TaRuFeTl (space group F-43m) was studied in DFT-PBEsol, where its formation energy equals 0.1 eV atom⁻¹.
Y2Pt4InGa (space group P-3m1) was studied in M06-SX, where its DOS within ~0.2 eV of E_F equals 0.386 states/eV per atom.
Within PBEsol+D3, Al2GaP2As (space group I4mm) is found to have a calculated bandgap of 0.0 eV.
Within DFT-PBEsol, CrMnCo4Al2 (space group P4/mmm) is found to have a D_calc of 7.375 g/cm^3, a nearest-neighbor distance averaged over all atoms of 2.434 Å, a lattice parameter a of 3.971 Å, a c-axis lattice parameter of 5.662 Å and an avg. NN distance at the Co site (8 neighbors) of 2.439 Å.
Mo2WPt6Cu3 (space group Cmmm) was studied in DFT-PBEsol, where its volume equals 14 Å³ per atom.
Within DFT-r2SCAN, CaLaPd2As2 (space group P-3m1) (-2.25% equibiaxial strain in (0001)) is found to have a lattice parameter a of 4.216 Å, a c-axis lattice parameter of 8.303 Å, a D_calc of 7.038 g/cm^3, a nearest-neighbor distance averaged over all atoms of 2.680 Å, a minimum first-shell distance around Ca of 3.149 Å and a maximum first-shell bond length around calcium of 3.208 Å.
Within r2SCAN-L, MgCrRh2 (space group P4/mmm) is found to have a DOS within ~0.2 eV of E_F of 0.768 states/eV per atom, an average electron speed at the Fermi level of 2.416 10⁵ m/s, a spin polarization near E_F of 62.34 % and a largest single-site spin moment (m_max) of 2.304 Bohr magnetons.
La2PBr2 (space group P-3m1) was studied in r2SCAN+D3(BJ), where its DOS within ~0.2 eV of E_F equals 0.343 states/eV per atom.